formula & space group & case & method & remark & result \\
\hline
HfPdCu & No. 129 & - & GAM & - & density of electronic states g(E) within roughly 0.4 eV on either side of the Fermi level 0.436 states/eV per atom \\
Ni2GaS3 & No. 9 & - & hybrid DFT (HSE06) & - & density of electronic states g(E) within roughly 0.4 eV on either side of the Fermi level 0.524 states/eV per atom \\
CsBH4 (cesium borohydride) & No. 216 & (001) slab, film 14.4 angstroms in thickness & HISS & - & electron affinity χ 0.6 eV \\
Cs2Hg3Sn2S8 & No. 2 & Al_Hg center (3-fold site), substitution level 1/6 & DFT (r2SCAN) & - & energy of substitution -1.6 eV \\
ScAgGe & No. 187 & Al_Ge center, substitution level 1/12 & DFT-PBEsol & - & density of electronic states g(E) within roughly 0.4 eV on either side of the Fermi level 0.388 states/eV per atom \\
HfSn3S4Se4 & No. 1 & Br_S center (site 1 of 3), substitution level 1/12 & DFT (LDA) & - & theoretical largest energy gap near the Fermi level 0.238 eV; theoretical energy gap between occupied and unoccupied states 0.000 eV \\
Zr3TaSe7Te & No. 8 & - & rVV10 & - & theoretical band gap E_g 0.0 eV \\
Pd14ZnAs & No. 38 & neutral V_Pd center (site 6 of 7), calculated in a cell of 32 atoms & DFT (r2SCAN) & - & average nearest-neighbor outward relaxation at the defect site -0.072 Å; maximum host-atom displacement Δr_max 0.289 Å \\
Ca2MgS3 & No. 164 & P_S center (next to 6 Ca), substitution level 1/12 & PBEsol+SOC & doubtful: the moment doesn't fit the electron count, so bands are partly filled on this k-mesh & total magnetic moment per cell 0.881 μ_B; largest on-site spin moment 0.249 μ_B; maximum absolute local orbital moment 0.001 μ_B \\
Cu3PS4 (copper thiophosphate) & No. 31 & Sn_Cu center (site 1 of 2), substitution level 1/12 & hybrid DFT (HSE06) & doubtful: it includes the strain energy of another functional's geometry & energy of substitution 2.6 eV \\
Ge7C5 & No. 8 & Al_Ge center (site 5 of 7), substitution level 1/21 & GFN1-xTB (tight binding) & - & density of electronic states g(E) within roughly 0.4 eV on either side of the Fermi level 0.102 states/eV per atom \\
La2Rh3Zn & P63/mmc & (10-10) surface, 14.5 Å film & DFT (r2SCAN) & - & density of electronic states g(E) within roughly 0.2 eV on either side of the Fermi level 0.643 states/eV per atom \\
TiIr4Zn2Ga & P4/mmm & neutral Ti-on-Ir antisite, 32-atom cell, from the pure elements & DFT-PBEsol & - & formation enthalpy 0.6 eV \\
MgCu2SnTe4 & No. 121 & Pb_Sn center, substitution level 1/4 & rev-vdW-DF2 & doubtful: it includes the strain energy of another functional's geometry & energy of substitution 0.5 eV \\
LaNi2O4 & No. 88 & neutral V_La center, vs. pure elements, 28 atoms/cell & hybrid DFT (HSE06) & doubtful: it includes the strain energy of another functional's geometry & formation enthalpy 10.5 eV \\
MgCrGaS4 & No. 74 & As_S center (next to 1 Cr, 2 Ga and 1 Mg), substitution level 1/16 & DFT-PBEsol & - & energy of substitution 2.2 eV \\